HSE06 predicts that Ba$_{3}$SiO$_{5}$ (I4/mcm) has an electronic permittivity of 3.42, a lowest optical vibration at Γ of 37 cm⁻¹ and a highest vibration at Γ, with the longitudinal shift of 962 cm⁻¹.
r2SCANh gives Cu$_{2}$ZnSiS$_{4}$ (Pmn2$_{1}$) an electronic permittivity of 6.14, a lowest optical vibration at Γ of 66 cm⁻¹ and a highest vibration at Γ, with the longitudinal shift of 553 cm⁻¹.
r2SCANh predicts that AgAlGeSe$_{4}$ (I$\bar{4}$) has an electronic permittivity of 6.45, a lowest optical vibration at Γ of 50 cm⁻¹ and a highest vibration at Γ, with the longitudinal shift of 386 cm⁻¹.
HSE06+D3 predicts that PtS2 (P-3m1) has an electronic permittivity of 16.58, a lowest optical vibration at Γ of 333 cm⁻¹ and a highest vibration at Γ, with the longitudinal shift of 360 cm⁻¹.